[transition-state theory on r2SCAN+rVV10 (no better than guessing on published processes)] bare Ru(0001) versus amorphous Ta2O5 with 4.7 OH per nm², initial uptake of bis(ethylcyclopentadienyl)ruthenium after the inhibitor trimethoxy(propyl)silane (100 Pa; a layer with a one-molecule gap in each cell wherever it stays), precursor at 10 Pa (remark: this method missed its lab check on sticking probabilities; first steps on ideal surfaces, not a film's selectivity; one patch of a glass that a learned potential made; the limits are for a further step that takes 1 s or no time; the slab has a lower form; this approach missed its lab check on selectivity; uptake on Ta2O5 is rough): lower bound on the base-10 logarithm of the uptake rate on Ru(0001) relative to Ta₂O₅ at 150 °C = 5.0, orders of magnitude by which uptake on Ru(0001) is faster than on Ta₂O₅ at 150 °C, upper limit = 14.4